Simulation summary

DFT (PBEsol) gives Mg7La (space group P4/mmm) (-2% biaxial strain in the (001) plane) a total energy per atom referenced to zero strain of 3.360 meV atom⁻¹ and a mean biaxial stress (tension positive) of -1.116 GPa.
rev-vdW-DF2 predicts that Ge8 S1 Se7 (space group Cm, monoclinic) (biaxial ε∥ = +0.8%, (001) plane) has a total energy per atom referenced to zero strain of 0.792 meV atom⁻¹ and a mean biaxial stress (tension positive) of 0.728 GPa.
PET-OMat-S (machine-learned potential) predicts that O8 Si3 Sn1 (space group C2/m, monoclinic) (biaxial ε∥ = -1%, (010) plane) has a total energy per atom referenced to zero strain of 2.279 meV atom⁻¹ and a mean biaxial stress (tension positive) of -4.190 GPa.
GFN1-xTB (tight binding) predicts that β-Si3N4 (+3.6% strain applied along the [11-20] axis) has a total energy per atom referenced to zero strain of 10.65 meV atom⁻¹ and an axial stress under uniaxial loading (tensile positive) of 8.527 GPa.
DFT (PBEsol) gives Pb2AlNbO6 (space group P4/mmm) (+1.2% biaxial strain in the (110) plane) a total energy per atom referenced to zero strain of 3.375 meV atom⁻¹ and a mean biaxial stress (tension positive) of 3.965 GPa.
DFT (LDA) gives In1 N3 Sc2 (space group P-3m1, trigonal) (biaxial ε∥ = +3%, (0001) plane) a total energy per atom referenced to zero strain of 28.87 meV atom⁻¹ and a mean biaxial stress (tension positive) of 13.01 GPa.
DFT (PBE) gives CuP2 (space group P21/c) (+2.25% shear strain between [010] and [001]) a total energy per atom referenced to zero strain of 1.931 meV atom⁻¹ and a shear stress of 1.673 GPa.
DFT (PBEsol) predicts that Ni1 Pd1 Si4 Ti2 (space group Pm, monoclinic) (+4.5% shear deformation between [010] and [001]) has a total energy per atom referenced to zero strain of 9.768 meV atom⁻¹ and a shear stress of 4.895 GPa.
PET-OMAD-S (machine-learned potential) predicts that monoclinic Ni4B3 (biaxial ε∥ = -1.5%, (100) plane) has a total energy per atom referenced to zero strain of 4.471 meV atom⁻¹ and a mean biaxial stress (tension positive) of -5.919 GPa.
PET-OMat-S (machine-learned potential) predicts that Hf2 O8 Ti1 W1 (space group Pm, monoclinic) (biaxial ε∥ = -1.6%, (001) plane) has a total energy per atom referenced to zero strain of 5.714 meV atom⁻¹ and a mean biaxial stress (tension positive) of -4.686 GPa.
rev-vdW-DF2 predicts that Cl2 I2 Ta1 (space group Immm, orthorhombic) (+2.25% shear deformation between [010] and [100]) has a total energy per atom referenced to zero strain of 0.549 meV atom⁻¹ and a shear stress of 0.189 GPa.
PET-OMAD-S (machine-learned potential) gives monoclinic Na2CO3 (biaxial ε∥ = -1.5%, (001) plane) a total energy per atom referenced to zero strain of 1.907 meV atom⁻¹ and a mean biaxial stress (tension positive) of -1.764 GPa.
HSEsol predicts that an isolated sheet of B1 N1 (uniaxial ε = +1.2% along the shortest lattice translation) (remark: doubtful: it includes the strain energy of another functional's geometry) has a total energy per atom referenced to zero strain of 8.537 meV atom⁻¹.
SevenNet-0 (machine-learned potential) gives 10H-SiC (space group P3m1) (+2% uniaxial strain along [0001], other dimensions held) a total energy per atom referenced to zero strain of 5.383 meV atom⁻¹ and an axial stress under uniaxial loading (tensile positive) of 8.109 GPa.
GFN1-xTB (tight binding) predicts that alpha-Sn (+0.8% strain applied along the [001] axis) has a total energy per atom referenced to zero strain of 0.259 meV atom⁻¹ and an axial stress under uniaxial loading (tensile positive) of 0.278 GPa.
PET-OMat-S+D3(BJ) (machine-learned potential) predicts that VAl3O6 (space group R3) (+2% biaxial strain in the (0001) plane) has a total energy per atom referenced to zero strain of 11.04 meV atom⁻¹ and a mean biaxial stress (tension positive) of 9.505 GPa.
PBE+D3 gives Al4 As1 Sb3 (space group Amm2, orthorhombic) (+1.6% biaxial strain in (001), no Poisson relaxation) a total energy per atom referenced to zero strain of 5.441 meV atom⁻¹ and a mean biaxial stress (tension positive) of 1.871 GPa.
MACE-MPA-0 (machine-learned potential) gives Al1 Cu1 Nb1 Ru1 (space group Pmmm, orthorhombic) (biaxial ε∥ = +0.8%, (001) plane) (remark: doubtful: it relaxed to a cell whose proportions differ from the given one's by over 8%) a total energy per atom referenced to zero strain of 2.296 meV atom⁻¹ and a mean biaxial stress (tension positive) of 3.078 GPa.
MACE-MPA-0 (machine-learned potential) gives As1 Co1 Rh1 (space group Pnma, orthorhombic) (+3.6% axial strain along [010] at fixed cross-section) a total energy per atom referenced to zero strain of 15.93 meV atom⁻¹ and an axial stress under uniaxial loading (tensile positive) of 10.12 GPa.
EAM (force field) gives Ta1 Ti1 (space group Cmmm, orthorhombic) (-1.2% strain applied along the [100] axis) a total energy per atom referenced to zero strain of 0.527 meV atom⁻¹ and an axial stress under uniaxial loading (tensile positive) of -0.778 GPa.
DFT (PBEsol) gives As1 Ga1 In1 Sb1 (space group Pmm2, orthorhombic) (biaxial ε∥ = -0.75%, (001) plane) a total energy per atom referenced to zero strain of 0.937 meV atom⁻¹ and a mean biaxial stress (tension positive) of -0.601 GPa.
MS2 gives rock-salt NaCl (space group Fm-3m, cubic) (+2% strain applied along the [001] axis) a total energy per atom referenced to zero strain of 0.847 meV atom⁻¹ and an axial stress under uniaxial loading (tensile positive) of 0.991 GPa.
PET-OMat-S (machine-learned potential) gives hcp Re (space group P63/mmc) (+3% biaxial strain in the (11-20) plane) a total energy per atom referenced to zero strain of 46.24 meV atom⁻¹ and a mean biaxial stress (tension positive) of 15.95 GPa.
DFT (LDA) gives Mg3 Se1 Te2 (space group Imm2, orthorhombic) (+3% strain applied along the [100] axis) a total energy per atom referenced to zero strain of 2.954 meV atom⁻¹ and an axial stress under uniaxial loading (tensile positive) of 1.050 GPa.
PET-MAD-S 1.6 (machine-learned potential) predicts that Laves phase KBi2 (biaxial ε∥ = +3.6%, (001) plane) has a total energy per atom referenced to zero strain of 11.87 meV atom⁻¹ and a mean biaxial stress (tension positive) of 1.418 GPa.
WC gives Ge1 O4 Sn1 (space group P2/c, monoclinic) (biaxial ε∥ = -1%, (001) plane) a total energy per atom referenced to zero strain of 2.235 meV atom⁻¹ and a mean biaxial stress (tension positive) of -3.435 GPa.
SevenNet-0 (machine-learned potential) gives β-TeO3 (biaxial ε∥ = -1.5%, (0001) plane) a total energy per atom referenced to zero strain of 1.883 meV atom⁻¹ and a mean biaxial stress (tension positive) of -1.614 GPa.
DFT (LDA) gives Al1 Ga1 In2 Sb4 (space group Pmm2, orthorhombic) (+2% strain applied along the [010] axis) a total energy per atom referenced to zero strain of 2.526 meV atom⁻¹ and an axial stress under uniaxial loading (tensile positive) of 1.304 GPa.
DFT (PBEsol) gives Au2 In3 Sb1 (space group R3m, rhombohedral) (biaxial ε∥ = +1%, (0001) plane) (remark: doubtful) a total energy per atom referenced to zero strain of 1.530 meV atom⁻¹.
MACE-MPA-0 (machine-learned potential) predicts that Co2 Cu2 Ni1 (space group R3m, rhombohedral) (-1.5% biaxial strain in (0001), no Poisson relaxation) has a total energy per atom referenced to zero strain of 7.090 meV atom⁻¹ and a mean biaxial stress (tension positive) of -6.995 GPa.
GFN1-xTB (tight binding) gives α-PbO2-type TiO2 (biaxial ε∥ = -3%, (010) plane) a total energy per atom referenced to zero strain of 15.52 meV atom⁻¹ and a mean biaxial stress (tension positive) of -9.316 GPa.
EAM (force field) predicts that Pt2NiCu3 (space group Cm) (-3% biaxial strain in the (001) plane) has a total energy per atom referenced to zero strain of 23.12 meV atom⁻¹ and a mean biaxial stress (tension positive) of -11.02 GPa.